Computed values

H-covered Si(001)-2×1, band of the bend of GeH bonded to three Si (2 modes per cell) at the reacting site after the step H* + H* → H2(g) (with one atom from each of two neighbouring top atoms that aren't dimerised (SiH-H and GeH-H); each site atom also has an outer H), 2.4 nm² cell; rev-vdW-DF2 (remark: not checked against measurements; the product may have lower forms); infrared intensity (per cell, field normal to the surface): 0.4 km/mol
α-cristobalite SiO2(101) with 4.9 NH2 per nm², band of the scissor of NH2 bonded to Si (4 modes per cell) at the reacting site after the step N-H* + HfCl4 → N-HfCl3* + HCl, 1.6 nm² cell; r2SCAN+rVV10 (remark: not checked against measurements; one of several forms of this termination; the product may have lower forms); infrared intensity (per cell, field normal to the surface): 110 km/mol